First-principles data

harmonic transition-state theory on r2SCAN+rVV10//rev-vdW-DF2 gives Rh(acac)(CO)2* → Rh(CO)2* + acac* on Rh(111) with 15.9 Zn per nm² preadsorbed (1.57 nm² cell, acac: acetylacetonate) (remark: the same calculation in rev-vdW-DF2 missed its lab check on clean surfaces' barriers; the saddle is mainly another motion than the bond's breaking; the slab's lower magnetic state isn't used; may be too fast, as any rise to the separated fragments isn't counted) a log10 k_fwd (s⁻¹) at 200 °C of 13.0, a log10 k_fwd (s⁻¹) at 300 °C of 13.1, a log10 k_fwd (s⁻¹) at 400 °C of 13.1 and a log10 γ at 300 °C, γ = reaction probability per gas-surface collision of 0.0.

HSE06 on r2SCAN geometries predicts that an In atom (bonded to 6 O; 3.07 Å from the defect) at an O vacancy holding two H (charge 0; as two H on metals; the missing O was bonded to 3 In; nearest metals In at 1.8 Å, In at 2.3 Å, In at 2.4 Å, In at 3.1 Å and In at 3.3 Å) in non-crystalline In-Zn oxide of metal composition In:Zn = 5:1 (remark: such values missed their lab check, which had only other elements; a learned potential made the glass) has a nuclear quadrupole interaction constant C_Q(¹¹⁵In) of -160 MHz.

HSE06 (partly with r2SCAN force constants) + T-matrix and Boltzmann transport predicts that a silicon interstitial defect (Si_{i}) in α-Ga2O3 (charge +4, no free-carrier scattering, averaged over directions) (remark: the same calculation in r2SCAN missed its lab check on dopants that give free carriers; the defect's scattering is probably a little low) has a lattice contribution to the thermal conductivity at 300 K with 1 × 10¹⁷ defects per cm³ of 14.7 W/m·K, a κ_ph (T = 300 K, n_def = 1 × 10¹⁸ cm⁻³) of 14.6 W/m·K, a lattice thermal conductivity at 300 K for a defect concentration of 1 × 10¹⁹ cm⁻³ of 14.0 W/m·K, a lattice thermal conductivity (LTC) with 1 × 10^20 defects/cm^3 at T = 300 K of 10.7 W/m·K and a κ_L at 300 K with 1 × 10²¹ defects/cm³ of 5.45 W/m·K.

optB88-vdW//rev-vdW-DF2 predicts that the reaction Ru(acac)2(CO)2* → Ru(acac)2(CO)* + CO* on Al-terminated RuAl(100) precovered with 22.3 Ru per nm² (1.61 nm² cell, acac: acetylacetonate) (remark: the same calculation in rev-vdW-DF2 missed its lab check on clean surfaces' barriers; the program warned about an electronic state; the search may have missed a lower arrangement of the layer; the clean surface was searched harder than the layer; it binds differently on the clean surface) has a difference in gas-referenced transition-state energy between the covered and clean surfaces (covered − clean) of -1.49 eV.